r2SCAN meta-GGA predicts that an O vacancy with 2 N in place of 2 O beside it near the interface of amorphous Al2O3 on amorphous InGaZnO4 (5.1 Å into the amorphous Al2O3 from interface 1) (remark: one site in one model; the glass itself may hold the carrier; the defect moves or rebonds away from this site; includes a wider rearrangement of the stack; an unsure charge correction; the same calculation in HSE06 missed its lab check) has a transition level above valence band of amorphous InGaZnO4 (+5/+3) of 0.58 eV.
r2SCAN meta-GGA predicts that nitrogen substituting for oxygen near the interface of amorphous SiO2 on amorphous InGaZnO4 (0.3 Å into the amorphous SiO2 from interface 1, at a site bonded to 1 In + 1 Si + 1 Zn) (remark: one site in one model; a metastable level in HSE06; includes a wider rearrangement of the stack; the same calculation in HSE06 missed its lab check) has a transition level above valence band of amorphous InGaZnO4 (+1/0) of 1.02 eV.
HISS predicts that O_i point defect near the interface of a-HfO2 on a-InGaZnO4 (1.6 Å into the amorphous InGaZnO4 from interface 1, bonded to 1 In + 1 O + 1 Zn at charge 0, bonded to 1 Hf + 1 In + 1 Zn at charge -2) (remark: one site in one model; a metastable level in HSE06; the glass itself may hold the carrier; the same calculation in HSE06 missed its lab check) has a transition level above valence band of amorphous InGaZnO4 (0/-1) of 2.77 eV.